* MeOH adsorbed on amorphous Al2O3 with 7.2 OH per nm², molecular adsorption, coverage 0.90 nm⁻²: rev-vdW-DF2//r2SCAN+rVV10 (remark: not checked against measurements; one small patch, and a learned potential made the glass; the surface is metastable, as it has a lower form) binding energy to the surface (negative if bound) -0.98 eV
* atomic S adsorbate on non-crystalline SiO2 with 4.1 OH per nm², 0.69/nm² coverage: RPBE-D3//r2SCAN+rVV10 (remark: the same calculation in r2SCAN+rVV10 missed its lab check; one small patch, and a learned potential made the glass; the surface is metastable, as it has a lower form; a bond of the surface opens) binding energy to the surface (negative if bound) -1.68 eV
* atomic Cl adsorbed on TiN(111), with a full layer of O in the places of the next N, and H on one O in three, 1.08/nm² coverage: RPA@PBEsol//r2SCAN+rVV10 (remark: not checked against measurements; an idealized termination; a bond of the surface opens) binding energy to the surface (negative if bound) -2.16 eV
* GeCl4 adsorbed on Si(100)-(2×1), with one OH and one H on each dimer, and every OH on the same side of the row, coverage 0.85 per nm², intact: HSE06-D3//r2SCAN+rVV10 (remark: not checked against measurements; the clean slab may have lower forms; at best metastable, as a reacted form is lower in r2SCAN+rVV10) binding energy to the surface (negative if bound) -0.49 eV
* CO adsorbed on a free monolayer of h-BN, coverage 0.74 per nm², intact: RPBE-D3//r2SCAN+rVV10 (remark: not checked against measurements) binding energy to the surface (negative if bound) -0.12 eV
* Al(CH3)Cl2(ads) on Al-terminated CuAl2(001), θ phase: r2SCAN+rVV10//rev-vdW-DF2 (remark: the same calculation in rev-vdW-DF2 missed its lab check) ΔE_ads (negative for stable adsorption) -1.63 eV, E_f (vs. Al(s), CH4(g), HCl(g), H2(g)) -3.18 eV
* Al(Me-amd)I2 on the Al/Ir-terminated IrAl(110) surface, Me-amd: N,N'-dimethylacetamidinate: optB88-vdW//rev-vdW-DF2 (remark: the same calculation in rev-vdW-DF2 missed its lab check; an adsorbate has partly split; some starts fell apart, so it may be short-lived) ΔE_ads (negative for stable adsorption) -2.59 eV, E_form (ref. Al(s), CH4(g), NH3(g), HI(g), H2(g)) -1.73 eV
* BuOH adsorbed on bare Co(0001), coverage 1.19 per nm², intact: r2SCAN+rVV10 (remark: this method missed its lab check) binding energy to the surface (negative if bound) -1.00 eV
* CH3CN adsorbed on Cu(111): RPBE//rev-vdW-DF2 (remark: the same calculation in rev-vdW-DF2 missed its lab check) ΔE_ads (negative for stable adsorption) 0.08 eV, E_form (ref. CH4(g), NH3(g), H2(g)) 3.57 eV
* GaEt3 adsorbed on β-Si3N4(0001) with 6.0 OH and 6.0 NH per nm², molecular adsorption, coverage 0.67 nm⁻²: HSE06-D3//r2SCAN+rVV10 (remark: not checked against measurements; the surface is metastable, as it has a lower form) binding energy to the surface (negative if bound) -0.93 eV
* HCN on the Si-terminated (110) surface of Mo3Si: rev-vdW-DF2 (remark: this method missed its lab check) ΔE_ads (negative for stable adsorption) -1.54 eV, E_form (ref. CH4(g), NH3(g), H2(g)) 1.67 eV
* Al(N(CH3)2)3 on the Al/Ni-terminated NiAl(110) surface: optB88-vdW//rev-vdW-DF2 (remark: the same calculation in rev-vdW-DF2 missed its lab check) ΔE_ads (negative for stable adsorption) -2.69 eV, E_f (vs. Al(s), CH4(g), NH3(g), H2(g)) 1.94 eV
* H2O on the Si-terminated (111) surface of NiSi2: rev-vdW-DF2 (remark: this method missed its lab check) ΔE_ads (negative for stable adsorption) -0.26 eV
* thiophene adsorbed on Ru(0001), with a quarter layer of O in hcp hollows (2×2), molecular adsorption, coverage 0.99 nm⁻²: rev-vdW-DF2 (remark: not checked against measurements; partly dissociated, with a bond stretched by over 18%; a bond of the surface opens) binding energy to the surface (negative if bound) -1.60 eV
* OH adsorbed on bare Al(111), coverage 0.91 per nm², intact: RPBE (remark: the same calculation in r2SCAN+rVV10 missed its lab check) binding energy to the surface (negative if bound) -3.49 eV
* XeF2-adsorbed hydroxylated bixbyite Y2O3 (111) surface, 3.1 bridging OH groups/nm², molecular adsorption, coverage 0.52 nm⁻²: rev-vdW-DF2//r2SCAN+rVV10 (remark: not checked against measurements; at best metastable, as a reacted form is lower in r2SCAN+rVV10) binding energy to the surface (negative if bound) -0.56 eV
* pyrrole adsorbed on hydroxylated monoclinic HfO2(-111), with 2.3 terminal OH and 2.3 bridging OH per nm², molecular adsorption, coverage 0.76 nm⁻²: HSE06-D3//r2SCAN+rVV10 (remark: not checked against measurements) binding energy to the surface (negative if bound) -1.10 eV
* EtSH adsorbed on bare bixbyite In2O3(111), coverage 0.56 per nm², intact: rev-vdW-DF2//r2SCAN+rVV10 (remark: not checked against measurements; at best metastable, as a reacted form is lower in r2SCAN+rVV10) binding energy to the surface (negative if bound) -0.87 eV
* SiBr4 adsorbed on bare anatase TiO2(101), coverage 0.86 per nm², intact: HSE06-D3//r2SCAN+rVV10 (remark: not checked against measurements; at best metastable, as a reacted form is lower in r2SCAN+rVV10) binding energy to the surface (negative if bound) -1.44 eV
* HfCl4 on hydroxylated wurtzite ZnO (10-10) with 3.0 on-top OH, 3.0 bridging OH and 3.0 co-adsorbed H2O molecules per nm², molecular adsorption, coverage 0.75 nm⁻²: RPA@PBEsol//r2SCAN+rVV10 (remark: not checked against measurements; a bond of the surface opens) binding energy to the surface (negative if bound) -1.94 eV
* SiMe4 adsorbed on bare β-Ga2O3(010), molecular adsorption, coverage 0.73 nm⁻²: RPBE-D3//r2SCAN+rVV10 (remark: not checked against measurements; the surface is metastable, as it has a lower form) binding energy to the surface (negative if bound) -0.59 eV
* CoI2(ads) on CoAl(110) with Al/Co termination: optB88-vdW//rev-vdW-DF2 (remark: the same calculation in rev-vdW-DF2 missed its lab check) ΔE_ads (negative for stable adsorption) -3.85 eV, formation energy (reference species: Co(s), HI(g), H2(g)) -2.98 eV
* CH3COOH adsorbed on bare Ir(111), molecular adsorption, coverage 0.98 nm⁻²: vdW-DF2 (remark: the same calculation in r2SCAN+rVV10 missed its lab check) binding energy to the surface (negative if bound) -0.52 eV
* F2 adsorbed on 4H-SiC(0001), with one OH on each top Si atom, coverage 1.02 per nm², intact: RPBE-D3//r2SCAN+rVV10 (remark: not checked against measurements; an idealized termination; at best metastable, as a reacted form is lower in r2SCAN+rVV10) binding energy to the surface (negative if bound) -0.12 eV